Simulation summary

[LAK] magnesium mercury sulfide (Mg2HgS3) in Fdd2, (010) slab, 18.2 Å film: electron affinity = 4.0 eV
[DFT-PBEsol] B2 nickel monoaluminide in Pm-3m, Cd substitutional on Ni, 1 in 16: ΔE_sub = 2.5 eV